First-principles data

gallium volume diffusion in crystalline fcc rhodium
functional: GGA-PBEsol
remark: the same calculation in r2SCAN missed its lab check
diffusion barrier of the Ga_RhV_Rh pair: 1.78 eV